Calculated properties

With DFT-LDA, we obtain for ordered TiS0.5Se1.5 (space group Pm) (uniaxial [100] strain of +3%) a density of states within about 0.2 eV of the Fermi energy of 0.267 states/eV per atom.
With SCAN+rVV10, we obtain for Ra2LaMoO6 (space group Fm-3m) a density of states within about 0.2 eV of the Fermi energy of 0.401 states/eV per atom.
With DFT-LDA, we obtain for SrNb2Ir2 (space group I4/mmm) a density of states within about 0.2 eV of the Fermi energy of 0.510 states/eV per atom.
Calculations on Pt4Ag (space group I4/m) (fixed Pt4Cu cell) with LDA (VWN) yield a density of states within about 0.2 eV of the Fermi energy of 1.286 states/eV per atom.
With HSE06 hybrid DFT, we obtain for Pd2CuAl3 (space group P4/mmm) a density of states within about 0.2 eV of the Fermi energy of 0.220 states/eV per atom.
Calculations on HfZrMoAu (space group F-43m) with optB88-vdW yield a density of states within about 0.2 eV of the Fermi energy of 0.765 states/eV per atom and an average Fermi velocity of 4.304 10⁵ m/s.
With LAK, we obtain for HfRh2Pd (space group P4/mmm) a density of states within about 0.2 eV of the Fermi energy of 0.942 states/eV per atom and an average Fermi velocity of 3.686 10⁵ m/s.
With r2SCAN meta-GGA, we obtain for YCu4Al (space group F-43m) (fixed ScCu4Al cell) a density of states within about 0.2 eV of the Fermi energy of 0.120 states/eV per atom.
With HSE06 hybrid DFT, we obtain for Sn5C (space group I-4m2) a density of states within about 0.2 eV of the Fermi energy of 0.262 states/eV per atom.
Calculations on Y3Au2Ga (space group P4/mmm) with MN15-L yield a density of states within about 0.2 eV of the Fermi energy of 0.686 states/eV per atom.
Calculations on Cs2AuCdI (space group P4/nmm) (at 4 GPa) with DFT (PBEsol) (remark: doubtful) yield a density of states within about 0.2 eV of the Fermi energy of 0.224 states/eV per atom.
With HSEsol, we obtain for YPt3P (space group P4mm) ((001) biaxial strain, ε∥ = -3%, ε⊥ = 0) a density of states within about 0.2 eV of the Fermi energy of 0.278 states/eV per atom, an elastic strain energy of 44.89 meV/atom and a half-trace of the in-plane stress tensor (compression negative) of -15.47 GPa.
Calculations on NbW2RuC4 (space group Cmm2) with HSE06 hybrid DFT yield a density of states within about 0.2 eV of the Fermi energy of 0.170 states/eV per atom.
Calculations on TiSnTaSe6 (space group P3m1) with rVV10 yield a density of states within about 0.2 eV of the Fermi energy of 0.385 states/eV per atom, a Hill-averaged shear modulus GH of 21.35 GPa, a Young's modulus (Voigt–Reuss–Hill average) of 54.05 GPa, an elastic constant C11 of 109.2 GPa, an elastic constant C12 of 28.87 GPa and an elastic constant C13 of 15.38 GPa.
With DFT (PBEsol), we obtain for Au2B (space group Pnnm) a density of states within about 0.2 eV of the Fermi energy of 0.325 states/eV per atom.
Calculations on Ga3NAs2 (space group P3m1) (under 3 GPa) with HSE06 hybrid DFT yield a density of states within about 0.2 eV of the Fermi energy of 0.063 states/eV per atom.
Calculations on Nb6VPt (space group Pm-3) with SG4 yield a density of states within about 0.2 eV of the Fermi energy of 1.318 states/eV per atom.
Calculations on AgIn2NiBiSb (space group C2) (under 4 GPa) with DFT-LDA yield a density of states within about 0.2 eV of the Fermi energy of 0.463 states/eV per atom.
With HSE06 hybrid DFT, we obtain for Sc4As3Se (space group Pm-3m) a density of states within about 0.2 eV of the Fermi energy of 0.187 states/eV per atom.
With vdW-DF3-opt1, we obtain for HfZr2 (space group P-6m2) a density of states within about 0.2 eV of the Fermi energy of 1.059 states/eV per atom and an average Fermi velocity of 3.167 10⁵ m/s.
With GAM, we obtain for La2YO3 (space group P-3m1) (+2.4% biaxial strain in the (0001) plane) a density of states within about 0.2 eV of the Fermi energy of 0.567 states/eV per atom, an elastic strain energy of 8.526 meV/atom and a half-trace of the in-plane stress tensor (compression negative) of 4.113 GPa.
With HSE06 hybrid DFT, we obtain for B2 cobalt monoaluminide (space group Pm-3m) ([001]–[110] shear strain: +4.5%) a density of states within about 0.2 eV of the Fermi energy of 0.199 states/eV per atom, an average Fermi velocity of 3.625 10⁵ m/s, an elastic strain energy of 12.02 meV/atom and a shear stress τ of 7.706 GPa.
With WC, we obtain for La3Al (space group Pm-3m) a density of states within about 0.2 eV of the Fermi energy of 1.290 states/eV per atom and an average Fermi velocity of 3.333 10⁵ m/s.
With LDA (VWN), we obtain for ZrAu2In (space group Pmmm) a density of states within about 0.2 eV of the Fermi energy of 0.612 states/eV per atom.
With HSE06+D3(BJ), we obtain for SnZrS2Te2 (space group Cm) a density of states within about 0.2 eV of the Fermi energy of 0.157 states/eV per atom, a Hill-averaged shear modulus GH of 20.69 GPa, a Young's modulus (Voigt–Reuss–Hill average) of 51.92 GPa and a νH of 0.255.
With BEEF-vdW, we obtain for NbAu (space group P4/mmm) a density of states within about 0.2 eV of the Fermi energy of 0.913 states/eV per atom, an average Fermi velocity of 5.090 10⁵ m/s, a Hill-averaged shear modulus GH of 64.89 GPa, a Young's modulus (Voigt–Reuss–Hill average) of 172.3 GPa, an elastic constant C11 of 238.3 GPa and an elastic constant C12 of 106.3 GPa.
Calculations on YRhPtAu (space group Pmmm) with r2SCAN+SOC yield a density of states within about 0.2 eV of the Fermi energy of 0.687 states/eV per atom and an average Fermi velocity of 3.662 10⁵ m/s.
With DFT (PBEsol), we obtain for Mg2LaInSi (space group I4mm) a density of states within about 0.2 eV of the Fermi energy of 0.573 states/eV per atom, a Hill-averaged shear modulus GH of 29.26 GPa, a Young's modulus (Voigt–Reuss–Hill average) of 75.42 GPa, an elastic constant C11 of 86.97 GPa, an elastic constant C12 of 47.80 GPa and an elastic constant C13 of 46.25 GPa.
With HSE06 hybrid DFT, we obtain for Nb3Rh (space group Fm-3m) a density of states within about 0.2 eV of the Fermi energy of 0.482 states/eV per atom and an average Fermi velocity of 3.735 10⁵ m/s.
With r2SCAN meta-GGA, we obtain for Sr2Mg2SiGe (space group P4mm) a density of states within about 0.2 eV of the Fermi energy of 0.046 states/eV per atom.
Calculations on Ba2Au4ZnGaIn2 (space group C222) ((001) in-plane biaxial strain of +1%) with DFT (PBEsol) yield a density of states within about 0.2 eV of the Fermi energy of 0.544 states/eV per atom, an elastic strain energy of 0.519 meV/atom and a half-trace of the in-plane stress tensor (compression negative) of 0.358 GPa.
Calculations on Mg5Y (space group Cmmm) ([001]–[100] shear strain: +1.2%) with DFT (PBEsol) yield a density of states within about 0.2 eV of the Fermi energy of 0.603 states/eV per atom, an elastic strain energy of 0.344 meV/atom and a shear stress τ of 0.393 GPa.